First-principles data

- Co2Ni3Al2 (C2/m), (100) surface, 7.5 Å film: PBEsol magnetic moment 0.49 μB/atom
- SnSr2, film, in (001) orientation,, thickness of about 10 Å, with substitution of the outermost Sr by Eu: PBEsol magnetic moment 1.17 μB/atom
- IPdTe (P4_2/mmc, no. 131), Co(Pd) defect, 1-in-8 replacement: r2SCAN lattice parameter along the a axis 7.946 angstrom, c 5.690 angstrom, average distance from the dopant site to its 6 nearest neighbors 2.575 angstrom, relative change in volume per atom -1.022 %
- RuPt2O6 (P-31m): r2SCAN+rVV10 E_f -0.69 eV per atom